Calculated properties

- Ba$_{2}$FeO$_{4}$ (Pnma): r²SCAN+U mean Bader charge (Ba) 1.59 e, mean Bader charge (Fe) 1.74 e, mean Bader charge (O) -1.23 e
- Cu15AuZn4 (P4/mmm): DFT (r2SCAN) mean Bader charge (Cu) -0.02 e, mean Bader charge (Au) -0.60 e, mean Bader charge (Zn) 0.23 e
- Mn3Fe9C4 (P1): DFT (r2SCAN) mean Bader charge (Mn) 0.67 e, mean Bader charge (Fe) 0.39 e, mean Bader charge (C) -1.37 e
- RbVO$_{3}$ (rubidium metavanadate) (Pbcm): DFT (r2SCAN) mean Bader charge (Rb) 0.89 e, mean Bader charge (V) 2.24 e, mean Bader charge (O) -1.04 e
- K$_{2}$AmTe$_{3}$O$_{12}$ (R$\bar{3}$m): DFT (r2SCAN) mean Bader charge (K) 0.93 e, mean Bader charge (Am) 2.45 e, mean Bader charge (Te) 3.49 e, mean Bader charge (O) -1.23 e
- Zr$_{3}$InC (Cmcm): DFT (r2SCAN) mean Bader charge (Zr) 1.30 e, mean Bader charge (In) -1.61 e, mean Bader charge (C) -2.30 e
- Pt$_{2}$Bi$_{5}$ (C2/c): r²SCAN+rVV10 mean Bader charge (Pt) -0.89 e, mean Bader charge (Bi) 0.36 e
- Cu$_{3}$Sn$_{3}$S$_{8}$ (R$\bar{3}$m): DFT (r2SCAN) mean Bader charge (Cu) 0.65 e, mean Bader charge (Sn) 1.67 e, mean Bader charge (S) -0.87 e
- Y$_{2}$NbPt$_{4}$Ge$_{3}$ (P$\bar{4}$m2): DFT (r2SCAN) mean Bader charge (Y) 1.82 e, mean Bader charge (Nb) 1.31 e, mean Bader charge (Pt) -1.32 e, mean Bader charge (Ge) 0.11 e
- Y$_{3}$Mg$_{3}$AgGa$_{2}$ (P$\bar{6}$2m): DFT (r2SCAN) mean Bader charge (Y) 1.52 e, mean Bader charge (Mg) 1.32 e, mean Bader charge (Ag) -3.19 e, mean Bader charge (Ga) -2.68 e
- Li4Ni3Fe(PO4)4 (Pm): r²SCAN+U mean Bader charge (Li) 0.91 e, mean Bader charge (Ni) 1.42 e, mean Bader charge (Fe) 1.53 e, mean Bader charge (P) 3.86 e, mean Bader charge (O) -1.55 e
- BaCoGa$_{2}$ (Cmcm): DFT (r2SCAN) mean Bader charge (Ba) 1.17 e, mean Bader charge (Co) -0.40 e, mean Bader charge (Ga) -0.39 e